Computed values

At the r²SCAN level, BaCaAg₂In₂ (P3̄m1) shows a hyperbolic bandwidth of 0.00 eV and an avg. Im ε_inter for λ from 800 to 2500 nm of 26.